harmonic transition-state theory on r²SCAN+rVV10//rev-vdW-DF2 predicts that Cp(ads) + O(ads) → cyclo[CCHCHCHCH](ads) + OH(ads) on the Ru(10-11) surface (remark: the same calculation in rev-vdW-DF2 missed its lab check on barriers) has a log10(k_f/s⁻¹) at 200 °C, per site at unit coverages of -2.4, a log10(k_f/s⁻¹) at 300 °C, per site at unit coverages of 0.4, a log10(k_f/s⁻¹) at 400 °C, per site at unit coverages of 2.3 and a log10 k_b (s⁻¹ per site, unit coverages) at 300 °C of 5.0.